## BiOS (1 0 7) surface in I4/mmm, No. 139
r2SCAN+D4 results
remark: may be polar
surface energy: 0.7 J/m2

## Mg2Cu (1 3 0) surface in Fddd, No. 70
r²SCAN results
surface energy: 1.1 J/m2

## HoZrAl4 (1 0 0) surface in F-43m, No. 216
r²SCAN results
surface energy: 1.7 J/m2

## Y11Ni4In9 (1 0 0) surface in Cmmm, No. 65
r²SCAN results
surface energy: 1.2 J/m2

## Er2CoGa3 (11-21) surface in P6_3/mmc, No. 194
r²SCAN results
surface energy: 1.5 J/m2

## CdZnGe2As4 (1 0 3) surface in I-4, No. 82
r2SCAN+rVV10 results
surface energy: 0.8 J/m2

## PbSi26C27 in F-43m, (100) surface
r²SCAN results
remark: may be polar
surface energy: 3.2 J/m2

## pyrochlore lutetium stannate (3 3 1) surface
r²SCAN results
remark: may be polar
surface energy: 1.5 J/m2

## Be8Cd7PbSn16P32 (1 0 0) surface in P-4, No. 81
r²SCAN results
surface energy: 0.8 J/m2

## TiTaTc2 (2 1 0) surface in Fm-3m, No. 225
r²SCAN results
surface energy: 3.3 J/m2

## In32GeP31 (2 1 1) surface in P-43m, No. 215
r2SCAN+rVV10 results
surface energy: 1.0 J/m2

## VCr2C2 in Cmcm, (001) surface
r²SCAN results
surface energy: 2.4 J/m2

## RhCu2 (0001) surface in P-3m1, No. 164
r²SCAN results
surface energy: 1.9 J/m2

## Mg4Ga8TiSn3N16 (1 0 2) surface in I-4m2, No. 119
r²SCAN results
remark: may be polar
surface energy: 2.3 J/m2

## KLaTe4 (1 0 1) surface in P4/nbm, No. 125
r²SCAN results
surface energy: 0.4 J/m2

## NiCuAl (0 0 1) surface in Cmcm, No. 63, spin-paired calculation
RPBE results
surface energy: 1.6 J/m2

## BaLaAgSe3 (1 3 0) surface in Cmcm, No. 63
r2SCAN+rVV10 results
surface energy: 0.6 J/m2

## columbite cadmium metaniobate (3 1 1) surface
r²SCAN results
remark: perhaps lowered by a distortion
surface energy: 1.0 J/m2

## TaMoB2 (0 1 5) surface in Amm2, No. 38
r²SCAN results
surface energy: 3.3 J/m2

## Hf3Ti2Sb3 (11-20) surface in P6_3/mcm, No. 193
r²SCAN results
surface energy: 1.3 J/m2

## V20RuSi4C7 (1 0 1) surface in Cmm2, No. 35
r²SCAN results
surface energy: 2.7 J/m2

## TiB12 in Fm-3m, (210) surface
r2SCAN+rVV10 results
remark: perhaps lowered by a distortion
surface energy: 2.6 J/m2

## HfNiAu (1 0 1) surface in Pnma, No. 62, spin-paired calculation
r²SCAN results
surface energy: 1.7 J/m2

## CaTh3N4 in P63/mmc, (0001) surface
r²SCAN results
surface energy: 1.2 J/m2